Simulation summary

1. BF3 on Si(110) whose top Si atoms each carry one H, coverage 0.80 per nm², intact: r2SCAN+rVV10 (remark: not checked against measurements) adsorption energy E_ads (negative = exothermic) -0.20 eV
2. AlMe3 adsorbed on α-quartz SiO2(10-10) with 7.6 vicinal silanols per nm², coverage 0.76 per nm², intact: RPA+rSE@PBEsol//r2SCAN+rVV10 (remark: not checked against measurements; counts from the monomer, though the vapour can be largely dimers) adsorption energy E_ads (negative = exothermic) -1.03 eV
3. acetone adsorbed on Ir(111), with a quarter layer of O in fcc hollows (2×2), coverage 0.98 per nm², intact: rev-vdW-DF2 (remark: not checked against measurements) adsorption energy E_ads (negative = exothermic) -0.94 eV
4. Al(CH3)Br2/Al3Ta(110) (Al-terminated): r2SCAN+rVV10//rev-vdW-DF2 (remark: the same calculation in rev-vdW-DF2 missed its lab check) E_ads (negative if bound) -2.21 eV, formation energy ΔE_f with respect to solid aluminum and gaseous HBr, CH4 and H2 -3.76 eV
5. Mo(PF3)6 adsorbed on Mo(110) with an O precoverage of 6.8 nm⁻², 1.75 nm² cell: rev-vdW-DF2 (remark: this method missed its lab check on clean surfaces) E_ads (negative if bound) -0.59 eV, change in adsorbate binding energy from the clean surface (positive = weakened, negative = strengthened) -0.15 eV
6. B2H6 on bare TiO2 anatase (101), coverage 0.86 per nm², intact: r2SCAN+rVV10 (remark: not checked against measurements) adsorption energy E_ads (negative = exothermic) -0.46 eV
7. OH adsorbed on fluorinated bixbyite In2O3(111) with 3.4 bridging F per nm², coverage 0.56 per nm², intact: rev-vdW-DF2//r2SCAN+rVV10 (remark: not checked against measurements) adsorption energy E_ads (negative = exothermic) -1.37 eV
8. CO adsorbed on Si0.5Ge0.5(100) with OH on the Si and H on the Ge of each dimer, on alternate sides of the row, coverage 0.82 per nm², intact: HSE06-D3//r2SCAN+rVV10 (remark: not checked against measurements; one random arrangement of the alloy; at best metastable, as a reacted form is lower in r2SCAN+rVV10) adsorption energy E_ads (negative = exothermic) -0.25 eV